Calculated properties

[DFT (r2SCAN)] tetragonal Rb₂NbO₃F (space group #107): orientationally averaged electronic relative permittivity ε_r,∞ = 3.532, long-wavelength refractive index n_∞ averaged over polarisation directions = 1.879, Δn (n_e − n_o) = -0.303
[DFT-PBEsol] monoclinic Y₂TeSeF₂ (space group #12), +1% biaxial strain parallel to (010), zero out-of-plane strain (remark: doubtful): orientationally averaged electronic relative permittivity ε_r,∞ = 6.940, long-wavelength refractive index n_∞ averaged over polarisation directions = 2.634
[DFT (LDA)] trigonal Bi₂STeCl₂ (space group #156) (remark: doubtful): orientationally averaged electronic relative permittivity ε_r,∞ = 9.348, long-wavelength refractive index n_∞ averaged over polarisation directions = 3.057
[DFT (LDA)] Mg3Ge2CN6 (space group C2/m): orientationally averaged electronic relative permittivity ε_r,∞ = 5.707, long-wavelength refractive index n_∞ averaged over polarisation directions = 2.389
[r²SCAN+D4] MgCdSe2 (space group P-4m2), +1.5% biaxial strain in the (100) plane: orientationally averaged electronic relative permittivity ε_r,∞ = 5.218, long-wavelength refractive index n_∞ averaged over polarisation directions = 2.284
[DFT (r2SCAN)] cubic RbTaF₆ (space group #225), uniaxial strain ε = +1% along [111]: orientationally averaged electronic relative permittivity ε_r,∞ = 1.656, long-wavelength refractive index n_∞ averaged over polarisation directions = 1.287, Δn (n_e − n_o) = 0.001
[LDA+U] hexagonal YLiO₂ (space group #194): orientationally averaged electronic relative permittivity ε_r,∞ = 3.481, long-wavelength refractive index n_∞ averaged over polarisation directions = 1.866, Δn (n_e − n_o) = -0.239
[DFT-PBEsol] trigonal B₆SbP₅ (space group #157) (remark: doubtful): orientationally averaged electronic relative permittivity ε_r,∞ = 9.981, long-wavelength refractive index n_∞ averaged over polarisation directions = 3.159
[DFT-PBEsol] monoclinic Na₂PbGeTeSe₃ (space group #8) (remark: doubtful): orientationally averaged electronic relative permittivity ε_r,∞ = 10.38, long-wavelength refractive index n_∞ averaged over polarisation directions = 3.221
[DFT-PBEsol] monoclinic B₃PAsSb (space group #8) (remark: doubtful): orientationally averaged electronic relative permittivity ε_r,∞ = 10.57, long-wavelength refractive index n_∞ averaged over polarisation directions = 3.251
[DFT (LDA)] monoclinic PbCO₂Cl (space group #12): orientationally averaged electronic relative permittivity ε_r,∞ = 4.660, long-wavelength refractive index n_∞ averaged over polarisation directions = 2.159
[r²SCAN+D4] rhombohedral KGaSbH (space group #160): orientationally averaged electronic relative permittivity ε_r,∞ = 7.649, long-wavelength refractive index n_∞ averaged over polarisation directions = 2.766